[RPBE//rev-vdW-DF2] SiH₄* + Cl* → SiH₃* + HCl* on Si-terminated Mo₅Si₃(110) (remark: not checked against measurements): reaction energy (each species adsorbed separately) = 0.88 eV
[RPBE//rev-vdW-DF2] AlI3 adsorbed on Al/Co-terminated CoAl(110) precovered with 3.3 PF3 per nm², 0.91 nm² cell (remark: the same calculation in rev-vdW-DF2 missed its lab check on clean surfaces; an adsorbed state may be short-lived): adsorption energy (negative if bound) = 0.02 eV
[HSE06 on r²SCAN geometries] amorphous indium gallium oxide with an atomic In:Ga ratio of 3:1, In atom (neighbours O at 2.10, 2.17, 2.17, 2.23 and 2.23 Å; H at 1.92 Å; nearest metal In at 3.15 Å; 1.92 Å from the defect) at an O vacancy holding one H (charge +1; as H on metal; the missing O was bonded to 3 In and 1 Ga; nearest metals In at 2.1 Å, Ga at 2.2 Å, In at 2.2 Å, In at 2.5 Å and In at 3.4 Å) (remark: such values missed their lab check, which had only other elements; a learned potential made the glass): quadrupole coupling C_Q of ¹¹⁵In = 133 MHz, field-gradient asymmetry η = 0.69
[r2SCAN] amorphous In-Zn oxide (In:Zn = 2:1), Zn atom (neighbours O at 1.88, 1.91 and 2.01 Å; H at 1.93 Å; nearest metal In at 3.14 Å; 1.93 Å from the defect) at an O vacancy holding one H (charge +1; as H on metal; the missing O was bonded to 3 In and 1 Zn; nearest metals Zn at 2.0 Å, In at 2.1 Å, In at 2.2 Å, In at 2.8 Å and In at 3.5 Å) (remark: such values missed their lab check; a learned potential made the glass; the sign means little, as η is near 1): quadrupole coupling C_Q of ⁶⁷Zn = 34.2 MHz, field-gradient asymmetry η = 0.93
[r²SCAN+rVV10] bare AlN film surface, (101̄0) orientation, reaction H2 → H* + H* (dissociative adsorption), 0.93 nm² slab cell (remark: this method missed its lab check on barriers): activation barrier (from the adsorbed state) = 0.02 eV, transition-state energy (relative to the separated reactants) = -0.26 eV, reverse barrier = 1.11 eV
[DD-r²SCAN] 3C-SiC (F-43m), Mn on Si's site, net spin 2 μB at charge +1 and 3 μB at charge 0: mass-weighted displacement ΔQ between the charge states (+1/0) = 0.82 amu^½ Å, largest displacement of an atom between the charge states (+1/0) = 0.07 Å
[LAK on r²SCAN geometries] amorphous In-Ga-Zn oxide (In:Ga:Zn = 1:2:1), Zn atom (neighbours O at 2.01, 2.04 and 2.13 Å; H at 1.76 Å; nearest metal Ga at 2.69 Å; 1.72 Å from the defect) at an O vacancy holding one H (charge 0; as H on metal; the missing O was bonded to 2 Ga and 1 Zn; nearest metals Zn at 1.7 Å, Ga at 1.9 Å, Ga at 1.9 Å, Ga at 3.1 Å and Zn at 3.3 Å) (remark: a learned potential made the glass; it may ionize in a larger cell; this form is never the stable one in HSE06): net s spin on the atom (in its PAW sphere) = 0.031 electrons, net p spin on the atom (in its PAW sphere) = 0.030 electrons, net d spin on the atom (in its PAW sphere) = 0.015 electrons
[optB88-vdW//rev-vdW-DF2] CH₃CH₂OH(ads) → CH₃CHOH(ads) + H(ads) on Mo(110) at a N(CH₃)₂ precoverage of 4.5 nm⁻², simulation cell of 1.12 nm² in the surface plane (remark: not checked against measurements; the layer rearranges into a higher form than its reference, and a lower one may exist): reaction energy (each species adsorbed separately) = -0.12 eV
[r²SCAN+rVV10] polar orthorhombic (Pca21) HfO2 with Al on 6.25% of the cation sites and Ta on 6.25% of the cation sites, clamped to the polar phase's (001) plane at -2% biaxial strain, in its own lowest orientation, one quasi-random Hf28Al2Ta2O64 cell: effective coordination number of O = 3.3, mean bond length of O = 2.106 Å
[DLPNO-CCSD(T)/CBS//B3LYP-D4 plus ωB97M-V/SMD solvation] aqueous Si-B bond cleavage of SiH₂(OH)-BH₃⁻ (boron-doped silicon cluster model) by NH₂O⁻, with 3 extra water molecules treated explicitly, 1 mol L⁻¹ etchant, direct pathway involving no adduct (remark: this method missed its lab check; continuum solvation is poor at so high a charge): Gibbs energy of the reactant complex relative to the separated reactants (25 °C) = 15.0 kJ/mol, Gibbs energy of the first transition state relative to the separated reactants (H transfer, 25 °C) = 128.4 kJ/mol, Gibbs energy of the intermediate relative to the separated reactants (with the bond whole, 25 °C) = 65.8 kJ/mol, Gibbs energy of the second transition state relative to the separated reactants (Si-O forms and Si-B breaks, 25 °C) = 72.1 kJ/mol, Gibbs energy of the product complex relative to the separated reactants (25 °C) = -92.8 kJ/mol
[HSE06] chlorine-on-oxygen substitutional defect in amorphous indium-gallium-zinc oxide (In:Ga:Zn molar ratio of 1:1:2), averaged over sites, EF = CBM, ½Cl₂ and ½O₂ references (remark: a learned potential made the glass; not checked against measurements): formation energy (charge +1) = 1.47 eV
[HSE06] a P vacancy near the interface of Al2O3 on In-terminated InP(001), 8.0 Å into the InP from interface 1, the upper cation-terminated (001) face of InP against Al2O3, at a site bonded to 4 In (remark: one site in one model): net spin moment (charge state -1) = 0.00 μB, shortest distance across the vacancy, In-In (charge state -1) = 3.07 Å